Crystal	Symmetry	Case	Theory	Reflectance at 589 nm [%]	Refractive index at 589 nm	Extinction coefficient at 589 nm	Refractive index at 193 nm	Extinction coefficient at 193 nm
ZrNbCN	Pmma, No. 51	-0.5% biaxial strain in the (001) plane	DFT (r2SCAN)	43.02	2.381	2.299	2.384	2.281